Simulation summary

Calculations on monolayer GaSe supported by a polar CuBiP$_2$Se$_6$ monolayer (√3×√3 on 1×1 cells, relative rotation 30°, lattice mismatch taken up by the polar layer, on switching its dipole from away from GaSe to toward it) with optB86b-vdW (remark: not checked against measurements) yield a change in the vacuum-to-vacuum electrostatic potential difference, Δ(φ$_{above}$ − φ$_{below}$) of 0.584 V and a shift in mean atomic-site electrostatic potential of GaSe with respect to that of the polar layer of 0.277 V.